{"compound": "SiCl₂F₂* → SiClF₂* + Cl* on the Si-terminated CoSi₂(111) surface", "method": "harmonic transition-state theory on optB88-vdW//rev-vdW-DF2", "remark": "the same calculation in rev-vdW-DF2 missed its lab check on barriers", "log10 of the forward rate constant in s⁻¹ at 200 °C": 0.3, "log10 of the forward rate constant in s⁻¹ at 300 °C": 2.4, "log10 of the forward rate constant in s⁻¹ at 400 °C": 3.9, "log10 of the reverse reaction rate per site in s⁻¹ at unit coverages and 300 °C": -2.9, "common logarithm of the reaction probability per molecule striking the surface from the gas at 300 °C": -10.4}
{"compound": "the reaction CH3NH* → CH3N* + H* on Al-terminated Al3Ta(110)", "method": "harmonic transition-state theory on RPBE//rev-vdW-DF2", "log10 of the forward rate constant in s⁻¹ at 200 °C": 0.5, "log10 of the forward rate constant in s⁻¹ at 300 °C": 2.8, "log10 of the forward rate constant in s⁻¹ at 400 °C": 4.5, "log10 of the reverse reaction rate per site in s⁻¹ at unit coverages and 300 °C": 7.0}
{"compound": "elementary step CHNH* → CH* + NH* on CoSi(100) with mixed Co/Si termination", "method": "harmonic transition-state theory on r2SCAN+rVV10//rev-vdW-DF2", "remark": "the same calculation in rev-vdW-DF2 missed its lab check on barriers; the energy of spin polarization is rev-vdW-DF2's; the slab's lower magnetic state isn't used", "log10 of the forward rate constant in s⁻¹ at 200 °C": 0.2, "log10 of the forward rate constant in s⁻¹ at 300 °C": 2.4, "log10 of the forward rate constant in s⁻¹ at 400 °C": 4.0, "log10 of the reverse reaction rate per site in s⁻¹ at unit coverages and 300 °C": 1.0}
{"compound": "TiCl₄* + AlCl₃* → AlCl₄* + TiCl₃* step on the (110) surface of Al₃Ti with Al termination", "method": "harmonic transition-state theory on optB88-vdW//rev-vdW-DF2", "remark": "the same calculation in rev-vdW-DF2 missed its lab check on barriers; the program warned about an electronic state; close to its periodic image, so may depend on the cell's size; only an estimate, as no saddle converged", "log10 of the forward rate coefficient in s⁻¹ per surface site at 200 °C, for unit coverages of the reactants": -0.3, "log10 of the forward rate coefficient in s⁻¹ per surface site at 300 °C, for unit coverages of the reactants": 2.1, "log10 of the forward rate coefficient in s⁻¹ per surface site at 400 °C, for unit coverages of the reactants": 3.7, "log10 of the reverse reaction rate per site in s⁻¹ at unit coverages and 300 °C": 8.0}
{"compound": "reaction Ru(dmbd)* → Ru* + dmbd* on Al-terminated RuAl(100)", "system": "dmbd: 2,3-dimethylbutadiene", "method": "harmonic transition-state theory on r2SCAN+rVV10//rev-vdW-DF2", "remark": "the same calculation in rev-vdW-DF2 missed its lab check on barriers; DFT didn't follow the whole path", "log10 of the forward rate constant in s⁻¹ at 200 °C": -3.9, "log10 of the forward rate constant in s⁻¹ at 300 °C": -1.1, "log10 of the forward rate constant in s⁻¹ at 400 °C": 0.8, "log10 of the reverse reaction rate per site in s⁻¹ at unit coverages and 300 °C": 8.5}
{"compound": "reaction Ti(CH2)* → Ti* + CH2* on Si-terminated C54-TiSi2(111)", "method": "harmonic transition-state theory on r2SCAN+rVV10//rev-vdW-DF2", "remark": "the same calculation in rev-vdW-DF2 missed its lab check on barriers; the saddle has no imaginary mode on a rigid slab", "log10 of the forward rate constant in s⁻¹ at 200 °C": 3.5, "log10 of the forward rate constant in s⁻¹ at 300 °C": 5.1, "log10 of the forward rate constant in s⁻¹ at 400 °C": 6.3, "log10 of the reverse reaction rate per site in s⁻¹ at unit coverages and 300 °C": 7.6}
{"compound": "RuH(PF₃)₂* dissociation to Ru(PF₃)₂* + H* at the (0001) surface of ruthenium", "method": "harmonic transition-state theory on RPBE//rev-vdW-DF2", "remark": "a bond is so stretched that an adsorbate may be little more than its pieces; a ligand is bound by another atom than usual", "log10 of the forward rate constant in s⁻¹ at 200 °C": 11.5, "log10 of the forward rate constant in s⁻¹ at 300 °C": 11.8, "log10 of the forward rate constant in s⁻¹ at 400 °C": 12.0}
{"compound": "RhCl(CO)* → RhCl* + CO* on Rh(111) precovered with 7.9 O atoms/nm²", "system": "A = 1.01 nm²", "method": "harmonic transition-state theory on rev-vdW-DF2", "remark": "this method missed its lab check on clean surfaces' barriers; the layer rearranges into a higher form than its reference, and a lower one may exist; the barrier may be too high, as the path starts above the reactants' lowest state; the search may have missed a lower arrangement of the layer", "log10 of the forward rate constant in s⁻¹ at 200 °C": 2.2, "log10 of the forward rate constant in s⁻¹ at 300 °C": 4.0, "log10 of the forward rate constant in s⁻¹ at 400 °C": 5.3, "log10 of the reverse reaction rate per site in s⁻¹ at unit coverages and 300 °C": 6.1}
{"compound": "elementary step Zn(C₂H₅)(hfac)* → hfac* + Zn(C₂H₅)* over Cu(111)", "system": "hfac: hexafluoroacetylacetonate", "method": "harmonic transition-state theory on rev-vdW-DF2", "remark": "this method missed its lab check on barriers", "log10 of the forward rate constant in s⁻¹ at 200 °C": 10.1, "log10 of the forward rate constant in s⁻¹ at 300 °C": 10.6, "log10 of the forward rate constant in s⁻¹ at 400 °C": 10.9, "log10 of the reverse reaction rate per site in s⁻¹ at unit coverages and 300 °C": 12.3, "common logarithm of the reaction probability per molecule striking the surface from the gas at 300 °C": 0.0}
{"compound": "reaction Sc(N(CH3)2)3* → Sc(N(CH3)2)2* + N(CH3)2* on Al/Sc-terminated Al3Sc(111)", "method": "harmonic transition-state theory on RPBE//rev-vdW-DF2", "log10 of the forward rate constant in s⁻¹ at 200 °C": 8.8, "log10 of the forward rate constant in s⁻¹ at 300 °C": 9.6, "log10 of the forward rate constant in s⁻¹ at 400 °C": 10.2, "log10 of the reverse reaction rate per site in s⁻¹ at unit coverages and 300 °C": 11.6, "common logarithm of the reaction probability per molecule striking the surface from the gas at 300 °C": -4.5}
{"compound": "CH₃C(CH₂)NH₂* → CH₂C(CH₂)NH₂* + H* on the Si-terminated NiSi₂(111) surface", "method": "harmonic transition-state theory on RPBE//rev-vdW-DF2", "log10 of the forward rate constant in s⁻¹ at 200 °C": 7.0, "log10 of the forward rate constant in s⁻¹ at 300 °C": 7.9, "log10 of the forward rate constant in s⁻¹ at 400 °C": 8.6, "log10 of the reverse reaction rate per site in s⁻¹ at unit coverages and 300 °C": 7.5, "common logarithm of the reaction probability per molecule striking the surface from the gas at 300 °C": -6.7}
{"compound": "elementary step CHNH₂* → NH₂* + CH* on HfN(100) with mixed Hf/N termination", "method": "harmonic transition-state theory on rev-vdW-DF2", "remark": "this method missed its lab check on barriers; the program warned about an electronic state", "log10 of the forward rate constant in s⁻¹ at 200 °C": 4.2, "log10 of the forward rate constant in s⁻¹ at 300 °C": 5.8, "log10 of the forward rate constant in s⁻¹ at 400 °C": 6.9, "log10 of the reverse reaction rate per site in s⁻¹ at unit coverages and 300 °C": -0.1}
{"compound": "HN(CH₃)₂* dissociation to N(CH₃)₂* + H* at the (110) surface of tungsten", "method": "harmonic transition-state theory on rev-vdW-DF2", "remark": "this method missed its lab check on barriers", "log10 of the forward rate constant in s⁻¹ at 200 °C": 7.1, "log10 of the forward rate constant in s⁻¹ at 300 °C": 8.2, "log10 of the forward rate constant in s⁻¹ at 400 °C": 9.0, "log10 of the reverse reaction rate per site in s⁻¹ at unit coverages and 300 °C": 0.5, "common logarithm of the reaction probability per molecule striking the surface from the gas at 300 °C": 0.0}
{"compound": "reaction RuH* → Ru* + H* on Ru/Si-terminated CsCl-type RuSi(110)", "method": "harmonic transition-state theory on rev-vdW-DF2", "remark": "this method missed its lab check on barriers", "log10 of the forward rate constant in s⁻¹ at 200 °C": 8.7, "log10 of the forward rate constant in s⁻¹ at 300 °C": 9.4, "log10 of the forward rate constant in s⁻¹ at 400 °C": 10.0, "log10 of the reverse reaction rate per site in s⁻¹ at unit coverages and 300 °C": 11.3}
{"compound": "the reaction Si3H8* + Cl* → SiH3SiH2SiH2* + HCl* on Si-terminated tetragonal WSi2(112)", "method": "harmonic transition-state theory on optB88-vdW//rev-vdW-DF2", "remark": "the same calculation in rev-vdW-DF2 missed its lab check on barriers", "log10 of the forward rate coefficient in s⁻¹ per surface site at 200 °C, for unit coverages of the reactants": -3.0, "log10 of the forward rate coefficient in s⁻¹ per surface site at 300 °C, for unit coverages of the reactants": -0.3, "log10 of the forward rate coefficient in s⁻¹ per surface site at 400 °C, for unit coverages of the reactants": 1.5, "log10 of the reverse reaction rate per site in s⁻¹ at unit coverages and 300 °C": 5.0}
{"compound": "H abstraction from adsorbed cyclo[CH₂CHCHCHCHCHCHCH] giving adsorbed cyclo[CCHCH₂CHCHCHCHCH] and adsorbed H on Al-terminated θ-CuAl₂(001)", "method": "harmonic transition-state theory on optB88-vdW//rev-vdW-DF2", "remark": "the same calculation in rev-vdW-DF2 missed its lab check on barriers; the surface itself rearranges", "log10 of the forward rate constant in s⁻¹ at 200 °C": -2.4, "log10 of the forward rate constant in s⁻¹ at 300 °C": 0.2, "log10 of the forward rate constant in s⁻¹ at 400 °C": 2.1, "log10 of the reverse reaction rate per site in s⁻¹ at unit coverages and 300 °C": 1.5}